First-principles data

| crystal | symmetry | system | theory | DOS within ~0.4 eV of E_F [states/eV per atom] |
|---|---|---|---|---|
| CoTaSi | P-42m | - | LDA (VWN) | 0.439 |
| Pt12Mo | Im-3 | - | rMGGAC | 1.026 |
| Ga6Np | P4/mmm | - | LDA | 1.583 |
| Ir2Ti2SiGe | P2_1/m | at 8 GPa | r²SCAN | 0.605 |